{"formula": "magnesium chromate(VI) (MgCrO4)", "sg": "Cmcm, orthorhombic", "case": "substitutional Tb on the Mg site", "xc": "HSE06", "remark": "further charges may be stable; 4f levels left out", "(+/0) level relative to the valence band maximum [eV]": 2.68, "(+/0) level's depth below the conduction band minimum [eV]": 1.11}
{"formula": "Au3SbS3", "sg": "R3c", "case": "interstitial H, in the growth that favours it most", "xc": "r2SCAN with HSE06 band edges", "defect formation energy at mid-gap [eV]": 1.14}
{"formula": "OsSbSe", "sg": "P21/c, monoclinic", "case": "substitutional N on the Se site", "xc": "r2SCAN with HSE06 band edges", "remark": "further charges may be stable", "unpaired-electron count n_unp at a net charge of +2": 1, "unpaired-electron count n_unp at a net charge of +1": 0.00, "unpaired-electron count n_unp at a net charge of -1": 0.00}
{"formula": "Ca3PtZn3", "sg": "C2/m, monoclinic", "case": "(001) surface, top layer Zn, then CaPt", "xc": "r2SCAN", "work function Φ [eV]": 3.59}